Calculated properties

Crystal & Symmetry & Method & Result \\
\hline
TiTaSe4 & C2/m, No. 12 & PBEsol & mean distance from Ta to its 6 nearest neighbours 2.553 Å \\
HfTa2Te6 & C2/m, No. 12 & r²SCAN+D3(BJ) & mean distance from Ta to its 6 nearest neighbours 2.813 Å \\
B-tantalum pentoxide & - & r2SCAN & mean distance from Ta to its 6 nearest neighbours 2.004 Å \\
HfTa2WC4 & Cm, No. 8 & r2SCAN & mean distance from Ta to its 6 nearest neighbours 2.230 Å \\
Ta2VO6 & C2/m, No. 12 & HSE06 & mean distance from Ta to its 6 nearest neighbours 2.012 Å \\
ordered ScTa0.25Nb0.75O4 & C2, No. 5 & r2SCAN & mean distance from Ta to its 6 nearest neighbours 2.013 Å; mean distance from Nb to its 6 nearest neighbours 2.018 Å \\
Hf5TaW2C8 & P2/m, No. 10 & r2SCAN & mean distance from Ta to its 6 nearest neighbours 2.249 Å; mean distance from Hf to its 6 nearest neighbours 2.296 Å \\
HfTaNbTe6 & Cm & r²SCAN+D3(BJ) & mean distance from Ta to its 6 nearest neighbours 2.809 Å; mean distance from Nb to its 6 nearest neighbours 2.825 Å \\
ordered ScTa0.75Nb0.25O4 & C2, No. 5 & r2SCAN & mean distance from Ta to its 6 nearest neighbours 2.011 Å; mean distance from Nb to its 6 nearest neighbours 2.015 Å \\
Y5Ta2O12 & C2/m & r2SCAN & mean distance from Ta to its 6 nearest neighbours 2.019 Å \\